Computed values

Q: What does r²SCAN+U give for the iron tungsten oxide Fe₃WO₆ (Pa3̄, no. 205)?
A: The magnetisation with non-collinear order allowed is 0.00 T and the energy of the FM state above the lowest magnetic order (collinear or noncollinear) is 33 meV per magnetic atom.

Task: estimate the r²SCAN result for the potassium osmium niobium oxide K₈Os₃Nb₅O₂₄ (Pm3̄m, no. 221).
Answer: magnetisation with non-collinear order allowed 0.00 T and m_net per magnetic atom (spins free to rotate) 0.00 μ_B

Q: What does r²SCAN+rVV10 give for MnAl3PS4 (P3m1)?
A: The magnetisation with non-collinear order allowed is 0.00 T and the m_net per magnetic atom (spins free to rotate) is 0.00 μ_B.

Q: What does r²SCAN+U give for the iron indium oxide Fe₃InO₆ (Ia3̄, no. 206)?
A: The magnetisation with non-collinear order allowed is 0.00 T and the energy of the FM state above the lowest magnetic order (collinear or noncollinear) is 118 meV per magnetic atom.

Q: What does r²SCAN give for the manganese rhodium hydride Mn₃RhH (P4̄m2, no. 115)?
A: The magnetisation with non-collinear order allowed is 0.00 T and the energy of the FM state above the lowest magnetic order (collinear or noncollinear) is 369 meV per magnetic atom.

Task: estimate the r²SCAN result for Fe2GeO5 (Pnnm).
Answer: magnetisation with non-collinear order allowed 0.00 T and energy of the FM state above the lowest magnetic order (collinear or noncollinear) 332 meV per magnetic atom

Q: What does r²SCAN+U give for the iron molybdenum oxide Fe₂MoO₆ (C2, no. 5)?
A: The magnetisation with non-collinear order allowed is 0.00 T and the m_net per magnetic atom (spins free to rotate) is 0.00 μ_B.

Task: estimate the DFT-LDA result for the iron ruthenium silicide FeRu₄Si (P6̄m2, no. 187).
Answer: magnetisation with non-collinear order allowed 0.00 T and energy of the FM state above the lowest magnetic order (collinear or noncollinear) 55 meV per magnetic atom

Task: estimate the r²SCAN result for MnIr₄Ga intermetallic (P6̄m2, no. 187).
Answer: magnetisation with non-collinear order allowed 0.00 T and energy of the FM state above the lowest magnetic order (collinear or noncollinear) 206 meV per magnetic atom

Task: estimate the r²SCAN+rVV10 result for the magnesium manganese bismuth telluride Mg₁₀MnBi₆Te₂ (P3m1, no. 156).
Answer: magnetisation with non-collinear order allowed 0.00 T and m_net per magnetic atom (spins free to rotate) 0.00 μ_B

Task: estimate the r²SCAN result for Mn4IrAl (Amm2).
Answer: magnetisation with non-collinear order allowed 0.32 T and energy of the FM state above the lowest magnetic order (collinear or noncollinear) 249 meV per magnetic atom

Task: estimate the r²SCAN+U+rVV10 result for Fe₃SbO₆ (P3̄, no. 147).
Answer: magnetisation with non-collinear order allowed 0.00 T and m_net per magnetic atom (spins free to rotate) 0.00 μ_B

Q: What does r²SCAN give for antiperovskite Mn₃CuN?
A: The magnetisation with non-collinear order allowed is 1.22 T and the energy of the FM state above the lowest magnetic order (collinear or noncollinear) is 45 meV per magnetic atom.

Task: estimate the r²SCAN+U result for Li2Mn9GeO12 (P3m1).
Answer: magnetisation with non-collinear order allowed 0.00 T and m_net per magnetic atom (spins free to rotate) 0.00 μ_B

Task: estimate the r²SCAN result for Na₉Li₄Fe₃Zr₃Ti₅O₂₇ (P3, no. 143).
Answer: magnetisation with non-collinear order allowed 0.00 T and energy of the FM state above the lowest magnetic order (collinear or noncollinear) 430 meV per magnetic atom

Q: What does r²SCAN+U give for the manganese iron scandium oxide MnFeSc₂O₆ (P31m, no. 157)?
A: The magnetisation with non-collinear order allowed is 0.00 T and the m_net per magnetic atom (spins free to rotate) is 0.00 μ_B.

Task: estimate the r²SCAN+rVV10 result for MnC₆S (Amm2, no. 38).
Answer: magnetisation with non-collinear order allowed 0.00 T and m_net per magnetic atom (spins free to rotate) 0.00 μ_B

Task: estimate the r²SCAN+U result for the iron scandium oxide Fe₁₅ScO₂₄ (R3̄, no. 148).
Answer: magnetisation with non-collinear order allowed 0.00 T and energy of the FM state above the lowest magnetic order (collinear or noncollinear) 123 meV per magnetic atom

Task: estimate the r²SCAN+U result for the manganese titanium oxide Mn₃TiO₆ (P31m, no. 157).
Answer: magnetisation with non-collinear order allowed 0.20 T and m_net per magnetic atom (spins free to rotate) 0.60 μ_B

Q: What does r²SCAN+U give for the sodium barium iron oxide NaBa₂Fe₃O₇ (P4̄2₁m, no. 113)?
A: The magnetisation with non-collinear order allowed is 0.00 T and the m_net per magnetic atom (spins free to rotate) is 0.00 μ_B.

Q: What does r²SCAN+U+rVV10 give for MnFe₆In₄GaO₁₈ (Pnnm, no. 58)?
A: The magnetisation with non-collinear order allowed is 0.10 T and the energy of the FM state above the lowest magnetic order (collinear or noncollinear) is 213 meV per magnetic atom.

Task: estimate the r²SCAN+U result for Li₃MnAl₂NbO₇ (R3m, no. 160).
Answer: magnetisation with non-collinear order allowed 0.00 T and m_net per magnetic atom (spins free to rotate) 0.00 μ_B

Q: What does r²SCAN+U give for the lithium manganese rhodium oxide Li₂MnRh₂O₅ (P3m1, no. 156)?
A: The magnetisation with non-collinear order allowed is 0.00 T and the m_net per magnetic atom (spins free to rotate) is 0.00 μ_B.

Task: estimate the r²SCAN+U result for the manganese scandium molybdenum oxide MnScMoO₄ (Imma, no. 74).
Answer: magnetisation with non-collinear order allowed 0.00 T and m_net per magnetic atom (spins free to rotate) 0.00 μ_B